First-principles data

Si,Sn-codoped polar orthorhombic HfO2 (Pca2₁) with 6.25% Si and 6.25% Sn on the cation sites (stress-free, one quasi-random Hf28Si2Sn2O64 cell, uniform polarization reversal with the polar and spacer layers swapping roles) was studied in DFT (r2SCAN) (remark: not checked against measurements; the polar phase is strongly distorted), where its transition-state energy for polarization switching, relative to the initial polar state equals 6.6 meV per formula unit, its E_reversed − E_initial (dopants fixed in place) equals -1.4 meV per formula unit and its half the switched polarization along c equals 28.2 μC cm⁻².
An O atom (bonded to 2 In and 2 Ga; 3.85 Å from the defect) at an O vacancy holding two H (charge 0; as two H on metals; the missing O was bonded to 1 In and 2 Ga; nearest metals Ga at 2.0 Å, In at 2.0 Å, Ga at 2.4 Å, Ga at 3.0 Å and Ga at 3.2 Å) in amorphous oxide of In and Ga in the atomic ratio 1:5 was studied in HSE06 on r2SCAN geometries (remark: such values missed their lab check; a learned potential made the glass), where its ¹⁷O quadrupole coupling constant (C_Q) equals -2.12 MHz.
A carbon–magnesium defect pair (C_{O}–Mg_{Hf}) in monoclinic HfO2 (P21/c) (charge 0, spin 1, on the O site with 3 Hf at a mean 2.08 Å, about C1 symmetry, nucleus: Hf with 6 O at 2.03 to 2.28 Å and 1 C at 2.47 Å, 2.47 Å from the atom with the most spin) was studied in r2SCAN on HSE06 geometries (remark: the ground state is unsure), where its site spin magnetisation (Voronoi-cell integration) equals 0.084 electrons.
Within HSE06 on r2SCAN geometries, a Ga atom (bonded to 4 O; 3.65 Å from the defect) at an O vacancy with one H 2.3 Å away (charge -1; as H on metal; the missing O was bonded to 3 In and 1 Ga; the metals nearest to the vacant site are In at 1.9 Å, In at 1.9 Å, Ga at 2.1 Å, In at 2.6 Å and Ga at 3.6 Å) in amorphous InGaZnO4 (remark: such values missed their lab check; a learned potential made the glass; it may ionize in a larger cell; metals trap two of the electrons, and in HSE06 such forms are almost never as stable as charge +1) is found to have a ⁷¹Ga C_Q of 11.9 MHz.
Within DFT (r2SCAN), a freestanding 0.43-nm-thick (111)-oriented thin film of OsAl (Pm-3m) (5 atomic layers, both faces Al-terminated) (remark: magnetic here, unlike the bulk, perhaps spuriously; functionals differ widely on its moments) is found to have a Fermi-level DOS per atom of 0.904 states/(eV atom).
Within DFT (r2SCAN), Li/Ta co-substituted wurtzite GaN with cation-site fractions of 16.7% Li and 16.7% Ta (stress-free, one quasi-random Ga32Li8Ta8N48 cell, single domain) (remark: not checked against measurements) is found to have an elastic stiffness constant C11 of 247 GPa, an elastic stiffness constant C12 of 108 GPa, an elastic stiffness constant C13 of 81 GPa, an elastic stiffness constant C33 of 185 GPa and an elastic stiffness constant C44 of 73 GPa.
Within harmonic transition-state theory on optB88-vdW//rev-vdW-DF2, the reaction CH4* → CH3* + H* on Mo(321) precovered with 7.2 CH3 per nm² (1.11 nm² cell) (remark: the same calculation in rev-vdW-DF2 missed its lab check on clean surfaces' barriers; the search may have missed a lower arrangement of the layer) is found to have a decadic logarithm of the forward rate coefficient in s⁻¹ at 200 °C of -0.8, a decadic logarithm of the forward rate coefficient in s⁻¹ at 300 °C of 1.1, a decadic logarithm of the forward rate coefficient in s⁻¹ at 400 °C of 2.5, a base-10 logarithm of the per-site reverse rate constant in s⁻¹ at 300 °C and unit coverages of 0.7 and a log10 of the unblocked reaction probability per gas-surface encounter at 300 °C (no blocking by the layer) of -9.6.
Within ωB97M-V/SMD//B3LYP-D4, the aqueous-phase reaction of Sc(OH)2(OScCl2(H2O))(H2O) with H2O to give ScCl2(OH)(H2O) and Sc(OH)3(H2O) (undissociated molecules at 1 mol/L in pure water, no explicit solvent) (remark: checked against only a few measurements) is found to have a ΔG of reaction (25 °C) of 34.6 kJ mol⁻¹ and an electronic energy change of the reaction of 70.3 kJ mol⁻¹.
Within rev-vdW-DF2, the band of the rock of CH3 bonded to Si (the 3rd highest in wavenumber of 3 such; one mode per cell) at the reacting site after the step N-H* + SiMe3(NMe2) → N-SiMe3* + HNMe2 on GaN(10-10) surface with each top-layer Ga capped by one NH2 and each top-layer N by one H (1.0 nm² cell) (remark: the product may have lower forms) is found to have a ν̃_harm of 651 cm^-1.
A Zn atom (bonded to 4 O; 3.83 Å from the defect) at interstitial H (charge -1; as H on metal; nearest metals Zn at 1.6 Å, Zn at 1.7 Å, Zn at 2.9 Å, Zn at 3.2 Å and Zn at 3.2 Å) in amorphous oxide of In and Zn in the atomic ratio 1:5 was studied in HSE06 on r2SCAN geometries (remark: such values missed their lab check; a learned potential made the glass; usually not the lowest form at this charge; includes a lasting rearrangement of the glass), where its ⁶⁷Zn C_Q equals 20.2 MHz.
The reaction O-SiH(NMe2)2* + tBuOH → O-SiH(NMe2)(OtBu)* + HNMe2 (co-reactant's ligand exchange; following O-H* + SiH(NMe2)3 → O-SiH(NMe2)2* + HNMe2; the grafted Si is bonded to one O of the surface) on α-cristobalite SiO2(101) slab with 4.9 single Si–OH groups per square nanometer of surface (1.63 nm² cell) was studied in r2SCAN+rVV10 (remark: not checked against measurements), where its initial-state adsorption energy ΔE_ads (negative if energetically favourable) equals -0.89 eV, its ΔE_rxn (separated reactants → separated products) equals -0.44 eV, its reaction energy from separated reactants to separated products at the most favorable site found equals -0.63 eV, its energy change on going from infinitely separated reactants to surface-bound products, before any desorb equals -0.85 eV and its desorption energy E_des of the gaseous product equals 0.41 eV.
The reaction Ge2H6(g) → GeH3* + GeH3* (dissociative adsorption) at the two atoms of one dimer (bare Si and bare Si) on otherwise H-covered Si0.75Ge0.25(001)-2×1 (2.41 nm² cell) was studied in RPBE//r2SCAN+rVV10 (remark: not checked against measurements; one random arrangement of the alloy), where its binding energy before reaction (negative if bound) equals 0.23 eV and its reaction energy ΔE, separated reactants → product, at the most favorable site found equals -1.86 eV.